DFT results

Task: estimate the r2SCAN+U result for Na2VO(SO4)2 (#19).
Answer: hole effective mass along the a axis 3.9 m0

Q: What does r2SCAN+U give for CaUO3 (#51)?
A: The m*_h,b is 14 m0, the hole effective mass along the a axis is 22 m0 and the m_h* (∥ c) is 39 m0.

Q: What does r2SCAN+rVV10 give for Cd2ZnAsI3 (#6)?
A: The m*_h,b is 0.15 m0, the hole eff. mass (5° from a) is 2.0 m0 and the hole effective mass m_h* at 5° from the (001) normal is 2.8 m0.

Q: What does r2SCAN give for delafossite YbAgO2?
A: The hole effective mass in the ab plane is 1.9 m0 and the m_h* (∥ c) is 7.5 m0.

Task: estimate the r2SCAN result for LiSrAl3N4 (#2).
Answer: effective hole mass 20° away from the [01−1] direction 1.2 m0, valence-band hole effective mass at an angle of 32° to the reciprocal axis a* 1.3 m0 and effective hole mass 12° away from the [111] direction 1.5 m0

Task: estimate the r2SCAN+rVV10 result for C14H22Cl4N2NiO10 (#2).
Answer: m*_h,b 19 m0

Task: estimate the r2SCAN+U result for BiFeSc2O6 (#146).
Answer: hole effective mass in the ab plane 3.7 m0 and m_h* (∥ c) 2.8 m0

Task: estimate the r2SCAN+rVV10 result for β-Ti(H2PO4)(PO4).
Answer: m*_h,b 1.6 m0

Task: estimate the r2SCAN+rVV10 result for Na2Se2 (P-62m).
Answer: hole effective mass in the ab plane 1.9 m0 and m_h* (∥ c) 0.62 m0

Q: What does r2SCAN give for KCuHfS3 (#63)?
A: The hole effective mass along the a axis is 0.32 m0, the m_h* (∥ c) is 0.92 m0 and the m*_h,b is 24 m0.

Task: estimate the r2SCAN+U result for Ti5O9 (P-1).
Answer: hole eff. mass (3° from a) 17 m0

Q: What does r2SCAN+rVV10 give for BaTcO4I (#12)?
A: The m_h* (∥ c) is 0.62 m0.

Task: estimate the r2SCAN result for ordered Cs0.5Na0.5ReO4 (#164).
Answer: hole effective mass in the ab plane 5.4 m0 and m_h* (∥ c) 37 m0

Q: What does r2SCAN+rVV10 give for C22H26Br2CuN2O4 (#2)?
A: The effective hole mass 15° away from the [1−11] direction is 6.1 m0, the effective hole mass 7° away from the [1−1−1] direction is 18 m0 and the effective hole mass 21° away from the [110] direction is 27 m0.

Task: estimate the r2SCAN result for Y4Si3S12 (#161).
Answer: hole effective mass in the ab plane 2.4 m0 and m_h* (∥ c) 2.6 m0

Q: What does r2SCAN give for Sr2MnAlS5 (#1)?
A: The effective hole mass 19° away from the [11−1] direction is 13 m0, the effective hole mass 8° away from the [1−1−1] direction is 16 m0 and the hole eff. mass (18° from a) is 31 m0.

Q: What does r2SCAN+rVV10 give for C12H13NO2 (P21)?
A: The effective hole mass 21° away from the [101] direction is 6.3 m0, the m*_h,b is 8.6 m0 and the effective hole mass 2° away from the [10−1] direction is 8.8 m0.

Q: What does r2SCAN give for Rb3Sr(PO4)2 (#12)?
A: The effective hole mass 16° away from the [101] direction is 3.1 m0, the [10−1] hole mass is 21 m0 and the m*_h,b is 25 m0.

Task: estimate the r2SCAN result for Re4Ge7 (#116).
Answer: hole effective mass in the ab plane 0.78 m0 and m_h* (∥ c) 4.9 m0

Task: estimate the r2SCAN+rVV10 result for K5Br4F (I4/mmm).
Answer: hole effective mass in the ab plane 2.0 m0

Task: estimate the r2SCAN result for NdAsO4 (#14).
Answer: m*_h,b 3.2 m0, effective hole mass 10° away from the [101] direction 11 m0 and effective hole mass 5° away from the [10−1] direction 12 m0

Q: What does r2SCAN+U+rVV10 give for CdFeI4 (#82)?
A: The hole effective mass in the ab plane is 2.5 m0 and the m_h* (∥ c) is 2.8 m0.

Q: What does r2SCAN give for YSc3S6 (#11)?
A: The effective hole mass 3° away from the [10−1] direction is 0.32 m0, the m*_h,b is 1.4 m0 and the effective hole mass 4° away from the [101] direction is 1.7 m0.

Task: estimate the r2SCAN+rVV10 result for Cs2Ca2US6 (#12).
Answer: m*_h,b 1.9 m0, hole eff. mass (9° from a) 2.0 m0 and hole effective mass m_h* at 9° from the (001) normal 4.7 m0